First-principles data

Compound & System & Method & Remark & Result \\
\hline
the reaction Mo(Cp)* + H* → Mo* + CpH* on Mo(110) & - & harmonic transition-state theory on r2SCAN+rVV10//rev-vdW-DF2 & the same calculation in rev-vdW-DF2 missed its lab check on barriers; the saddle is only one stage's, and another may be higher; the barrier may be far too high, as the path may not begin at the reactant's lowest pose; DFT didn't follow the whole path & 200 °C forward rate constant per site at unit coverages, log10(k/s⁻¹) 1.5; 300 °C forward rate constant per site at unit coverages, log10(k/s⁻¹) 3.4; 400 °C forward rate constant per site at unit coverages, log10(k/s⁻¹) 4.8; lg(k_rev/s⁻¹) at 300 °C, site-normalised, unit coverages 10.6 \\
amorphous multicomponent oxide with In, Ga and Zn cations in a mole ratio of 4:1:1 & In atom (with a share of the trapped electrons; neighbours O at 2.04, 2.14, 2.17 and 2.21 Å; nearest metal In at 3.14 Å; 1.96 Å from the defect) at an O vacancy (charge 0; the missing O was bonded to 4 In; nearest metals In at 1.6 Å, In at 2.0 Å, In at 2.2 Å, In at 2.6 Å and Ga at 3.7 Å) & r2SCAN & such values missed their lab check, which had only other elements; a learned potential made the glass; it may ionize in a larger cell & ¹¹⁵In C_Q -287 MHz; asymmetry parameter η of the electric field gradient tensor 0.03 \\
single strontium adatom on suspended monolayer WS₂ (1H polytype) without defects & - & rev-vdW-DF2 on r2SCAN+rVV10 geometries & the same calculation in r2SCAN+rVV10 missed its lab check & depth of the deepest binding site below the free-atom energy (positive if bound) 0.85 eV; energy at the top of the pass-through barrier, relative to the atom far from the sheet 6.98 eV \\
amorphous phase of InGaZnO₄ (3 K/ps quench) & O vacancy holding one H (charge 0; with one electron trapped on metals) & LAK on r2SCAN geometries & not checked against measurements; a learned potential made the glass; such forms are almost never the stable ones; most sites may ionize in a larger cell & average overall EPR linewidth (standard deviation) from In, Ga and H hyperfine interactions for 6 sites 259.8 mT; narrowest overall EPR linewidth (standard deviation) from In, Ga and H hyperfine interactions across 6 sites 68.0 mT; square root of the second central moment of the full In, Ga and H EPR hyperfine pattern, maximum over 6 sites 797.1 mT; 1σ spread among 6 sites in the standard deviation of the whole electron spin resonance pattern due to indium, gallium and hydrogen hyperfine splittings 268.4 mT \\
SiHF₂* dissociation to SiF₂* and H* on C54-phase TiSi₂(131) with mixed Si/Ti termination (indexed with a < b < c) & - & harmonic transition-state theory on RPBE//rev-vdW-DF2 & - & log10 k_f(200 °C) in s⁻¹ 7.6; log10 k_f(300 °C) in s⁻¹ 8.7; log10 k_f(400 °C) in s⁻¹ 9.4; lg(k_rev/s⁻¹) at 300 °C, site-normalised, unit coverages 9.5 \\
amorphous SiO2 with 4.1 OH per nm² & MoCl5 adsorbed on a full inhibitor layer of acetic acid (bound by AcOH + OH* → C2H3O2* + H2O; 3.4 per nm²), 1.45 nm² cell, gas at 10 Pa & transition-state theory on rev-vdW-DF2//r2SCAN+rVV10 & not checked against measurements; one patch of a glass that a learned potential made; the slab has a lower form; with estimated vibrations & lg θ_eq for molecular adsorption at 400 °C, with no reactions considered -6.5 \\
vacancy-compensated antipolar Pbca-Hf₀.₅Zr₀.₅O₂ (12.5 cation% Al, 6.25 cation% Ce, 3.12% of O sites vacant) & stress-free, one quasi-random Hf13Zr13Al4Ce2O62 cell & r2SCAN+rVV10 & - & mean Al charge state from Bader partitioning, positive for electron loss 2.59 e; mean Hf charge state from Bader partitioning, positive for electron loss 2.72 e; mean Zr charge state from Bader partitioning, positive for electron loss 2.69 e; mean Ce charge state from Bader partitioning, positive for electron loss 2.39 e; mean O charge state from Bader partitioning, positive for electron loss -1.38 e \\
amorphous multicomponent oxide with In, Ga and Zn cations in a mole ratio of 1:3:6 & O atom (bonded to 2 In and 2 Zn at 1.85 to 2.25 Å), defect-free, quenched sample 2 & HSE06 on r2SCAN geometries & such values missed their lab check; a learned potential made the glass & ¹⁷O quadrupole coupling constant (C_Q) 1.83 MHz \\
gaseous SnHCl & name: chlorohydridotin & ωB97X-D3(BJ) & - & Hirshfeld charge on Sn 0.39 e; Hirshfeld charge on H -0.13 e; Hirshfeld charge on Cl -0.26 e \\
CH₃NHCH₂* dissociation to CH₃NHCH* + H* on Si-terminated RhSi(011), a MnP-type structure indexed with b < a < c & - & rev-vdW-DF2 & - & breaking C-H bond distance at the TS 1.51 Å; magnitude of the imaginary vibrational wavenumber at the saddle point, slab kept rigid 504 cm-1; net Bader charge of the adsorbate at the transition state -0.40 e; ZPE correction to the forward barrier -0.19 eV \\
bare Ru(0001) & band of the Mo-Cl stretch of Cl bonded to Mo and Ru (mixed with the Ru-Cl stretch of Cl bonded to Mo and Ru; one mode per cell) at the reacting site after the step MoO2Cl2 → MoOCl2* + O*, 1.0 nm² cell & r2SCAN+rVV10 & such values missed their lab check in r2SCAN+rVV10; the product may have lower forms & harm. freq. 313 cm-1 \\
hexagonal wurtzite AlN containing indium on 8.33% of cation sites, arranged as whole columns along [0001] & stress-free, Al44In4N48 cell & r2SCAN & - & ε_⊥(0) relative to c at fixed strain 8.10; c-axis static dielectric constant, strain-clamped 9.51 \\
amorphous multicomponent oxide with In, Ga and Zn cations in a mole ratio of 2:2:1 & In atom (with a share of the trapped electrons; neighbours O at 2.18, 2.19, 2.22, 2.25 and 2.32 Å; nearest metal In at 2.86 Å; 4.14 Å from the defect) at interstitial H (charge -1; as a hydroxyl; nearest metals Ga at 2.3 Å, In at 2.4 Å, In at 2.4 Å, Zn at 2.5 Å and Ga at 2.5 Å) & LAK ΔSCF on r2SCAN geometries & not checked against measurements; a learned potential made the glass; it may ionize in a larger cell; metals trap two of the electrons, and in HSE06 such forms are almost never as stable as charge +1; without the cell's charged background, about 0.2 eV higher per unit of positive charge & In 3d core-level binding energy shift relative to the In average in the defect-free film -0.77 eV \\
clean (110) facet of rutile-structured TiO₂ & ligand transfer O* + SO2Cl2 → O-SO2Cl* + Cl*, which hands Cl to a top Ti atom (originally bonded to 5 O), 1.15 nm² cell & ωB97M-V//r2SCAN+rVV10 & not checked against measurements; sensitive to the slab's thickness & E_ads before reaction (negative = bound) -1.10 eV; energy of the product relative to the separated reactants -2.53 eV \\
Sn in place of Nb at the 180° domain wall on (11-20) in R3c LiNbO3 & the Y wall, charge -1, defect at (0.5, 0.5, 0.5) of the non-polar parent's rhombohedral cell, one defect per 82 Å² of wall & r2SCAN+rVV10 & not checked against measurements; uncorrected for its images' field, which can attract the wall & binding energy of the defect to the domain wall, positive for attraction 0.165 eV; absolute difference in defect energy between the two domains 0.001 eV \\
Ti-doped wurtzite GaN with Ti on 12.5% of cation sites and charge-compensating vacancies on 4.17% of cation sites & stress-free, one quasi-random Ga40Ti6N48 cell & HSE06 & not checked against measurements & thickness-mode electromechanical coupling coefficient kt² 2.6 % \\